{"formula": "PtSiS", "sg": "Pca2₁, No. 29", "case": "external pressure of 15 GPa", "xc": "evGW0@r2SCAN", "calculated Eg^dir [eV]": 2.784}
{"formula": "LuScN2", "sg": "C2/m", "xc": "BEEF-vdW", "remark": "doubtful: the gap is so narrow that the bands may be crossed or inverted", "calculated Eg^dir [eV]": 0.628}
{"formula": "In₄Al₂As₃Sb₃", "sg": "P3m1, No. 156", "case": "at the lattice parameters of In₄Al₂P₃Sb₃", "xc": "HSE06", "calculated Eg^dir [eV]": 0.348}
{"formula": "HgSb₂S₂Cl₂", "sg": "C2/m, No. 12", "xc": "DD-r2SCANH", "calculated Eg^dir [eV]": 2.120}